Computed values

The (010) surface of NbW3 in Cmmm (6.7 Å film) was studied in DFT-PBEsol, where its average nearest-neighbor distance equals 2.705 Å, its film thickness t from the outermost nuclear positions equals 4.633 Å and its minimum atomic pair distance r_min equals 2.671 Å.
the (010) NbO5Ta surface in No. 11 (7.7 Å film) was studied in DFT-PBEsol, where its average nearest-neighbor distance equals 1.868 Å, its film thickness t from the outermost nuclear positions equals 6.277 Å and its minimum atomic pair distance r_min equals 1.830 Å.
Within DFT-PBEsol, the (110) CeLaMg2 surface in No. 225 (5.4 Å film) is found to have an average nearest-neighbor distance of 3.167 Å, a film thickness t from the outermost nuclear positions of 3.662 Å and a minimum atomic pair distance r_min of 3.120 Å.
Within DFT (r2SCAN), the (001) surface of rock-salt AgCl in Fm-3m (13.6 Å film) is found to have an average nearest-neighbor distance of 2.748 Å, a film thickness t from the outermost nuclear positions of 11.26 Å and a minimum atomic pair distance r_min of 2.716 Å.
The (001) surface of CdO in Fm-3m (7.0 Å film) was studied in DFT (LDA), where its average nearest-neighbor distance equals 2.321 Å, its film thickness t from the outermost nuclear positions equals 4.655 Å and its minimum atomic pair distance r_min equals 2.314 Å.
Within DFT-PBEsol, the (110) B20 NiSi surface in No. 198 (9.5 Å film) is found to have an average nearest-neighbor distance of 2.295 Å, a film thickness t from the outermost nuclear positions of 9.012 Å and a minimum atomic pair distance r_min of 2.249 Å.
Within DFT-PBEsol, the (001) delta-NTi surface (10.5 Å film) is found to have an average nearest-neighbor distance of 2.059 Å, a film thickness t from the outermost nuclear positions of 8.537 Å and a minimum atomic pair distance r_min of 1.992 Å.
the (110) GePt2Si surface in No. 26 (9.3 Å film) was studied in DFT (LDA), where its average nearest-neighbor distance equals 2.422 Å, its film thickness t from the outermost nuclear positions equals 8.573 Å and its minimum atomic pair distance r_min equals 2.385 Å.